Simulation summary

crystal	case	theory	remark	result
tungsten-doped anatase TiO2 (I41/amd), 3.12% Ti-site substitution, 9.1×10²⁰ cm⁻³	neutral dopants in a periodic supercell, undoped r2SCAN lattice parameters, without SOC	DFT-r2SCAN	not checked against measurements	number of free electrons per dopant 2
SrTiO3 in the cubic Pm-3m structure with 3.7% of the Ti atoms replaced by W (6.2×10²⁰ cm⁻³)	neutral dopants in a periodic supercell, undoped r2SCAN lattice parameters, without SOC	DFT-r2SCAN	not checked against measurements	number of free electrons per dopant 2
aluminum-doped cubic ZnS (space group F-43m), 6.25% Zn-site substitution, 1.6×10²¹ cm⁻³	neutral dopants in a periodic supercell, undoped r2SCAN lattice parameters, without SOC	TASK on r2SCAN geometries	not checked against measurements	number of free electrons per dopant 1
BAs (F-43m) with 6.25% of the As atoms replaced by Se (2.3×10²¹ cm⁻³)	neutral dopants in a periodic supercell, undoped r2SCAN lattice parameters, without SOC	LAK on r2SCAN geometries	not checked against measurements	number of free electrons per dopant 1
Zn2SnO4 (P4122) containing 7.7×10²⁰ cm⁻³ substitutional H on O sites (1.56% site fraction)	neutral periodic dopants (3 Zn, 1 Sn neighbours), undoped r2SCAN lattice, 1 site symmetry, no spin-orbit	TASK on r2SCAN geometries	not checked against measurements	number of free electrons per dopant 1
γ-InSe:Si (R3m) with 6.25% of In replaced by Si (1.1 × 10^21 cm^-3)	bulk, neutral dopants in a periodic supercell, site with 3 Se and 1 In neighbors above the layer midplane (along z), pristine r2SCAN+rVV10 lattice constants, 3m site symmetry, SOC neglected	HSE06 on r2SCAN+rVV10 geometries	not checked against measurements; another form is close in energy, and other methods may prefer it; one dopant per cell can't show mixed charge states	number of free electrons per dopant 1
In2O3 (Ia-3) at a substitutional I doping level of 1.9×10²¹/cm³ (4.17% of O positions)	neutral dopants in a periodic supercell, undoped r2SCAN lattice parameters, without SOC	HSE06 on r2SCAN geometries	not checked against measurements	number of free electrons per dopant 1; calculated band gap of the undoped host 2.587 eV
2H polytype of WSe2 (P63/mmc) with chlorine replacing 6.25% of the selenium (2.0×10²¹ dopant atoms per cm³)	bulk layered structure, periodically repeated neutral impurities, r2SCAN+rVV10 lattice of the pure host, spin-orbit coupling not included	LAK on r2SCAN+rVV10 geometries	not checked against measurements	number of free electrons per dopant 1
Ti-doped α-Ga2O3 (space group R-3c), 1.56% Ti on the Ga sublattice, 6.5×10²⁰ cm⁻³	neutral-dopant supercell, cell held at the pristine r2SCAN lattice, point symmetry 1 at the site, spin-orbit coupling omitted	DFT-r2SCAN	not checked against measurements; another form is close in energy, and other methods may prefer it; one dopant per cell can't show mixed charge states; dopant states pin the Fermi level, so the carrier count is an estimate	number of free electrons per dopant 0.12